formula & symmetry & case & functional & maximum change in position of a host atom [Å] \\
\hline
Ni7B3 & #186 & neutral point defect V(Ni) (site 3 of 3), supercell size: 40 atoms & DFT (r2SCAN) & 0.186 \\
CaGeP2O8 & #15 & neutral point defect P(i), supercell size: 48 atoms & DFT (r2SCAN) & 1.696 \\